{"compound": "Sr4Bi6Se13", "space_group": "P21/m", "method": "r2SCAN shifted to the HSE06 gap + SOC", "refractive index at 589 nm (along b)": 4.18, "refractive index at 589 nm (at 14° from a)": 3.82, "refractive index at 589 nm (at 13° from c)": 3.94}
{"compound": "WFeNi2", "space_group": "I4/mmm, tetragonal", "method": "r²SCAN", "states at Fermi level with spin-orbit coupling [per eV per atom]": 0.71, "cohesive energy with spin-orbit coupling [eV/atom]": 5.26}
{"compound": "SrMoCoP2", "space_group": "I-4m2, tetragonal", "method": "r2SCAN + SOC", "magnetic anisotropy constant [MJ/m³]": 0.25, "magnetic anisotropy energy [meV per magnetic atom]": 0.14}
{"compound": "Y2UN3", "space_group": "Immm, orthorhombic", "method": "r²SCAN", "nearest neighbours (U–N) [Å]": 2.39, "nearest neighbours (Y–N) [Å]": 2.45}
{"compound": "LaAuSi3", "space_group": "P2/m", "method": "r²SCAN", "resistivity times mean free path along worst axis [×10⁻¹⁶ Ω m²]": 68.7}
{"compound": "Ti5IrZn2", "space_group": "I4/mmm", "method": "r²SCAN", "electrons per atom (filled shells, Ti 3d)": 3.0, "band centre from the Fermi level (filled shells, Ti 3d) [eV]": -1.59, "electrons per atom (filled shells, Ir 5d)": 7.9, "band centre from the Fermi level (filled shells, Ir 5d) [eV]": -3.59, "electrons per atom (filled shells, Zn 3d)": 9.9, "band centre from the Fermi level (filled shells, Zn 3d) [eV]": -7.23}
{"compound": "Rb4NaPu3O8", "space_group": "R-3m", "method": "r²SCAN", "nearest neighbours (Pu–O) [Å]": 2.28, "nearest neighbours (Na–O) [Å]": 2.52, "nearest neighbours (Rb–O) [Å]": 2.81}
{"compound": "Zr3Ru4Zn", "space_group": "R-3m", "method": "r²SCAN", "mean Bader basin volume (Zr) [Å³]": 12.6, "mean Bader basin volume (Ru) [Å³]": 19.9, "mean Bader basin volume (Zn) [Å³]": 12.8}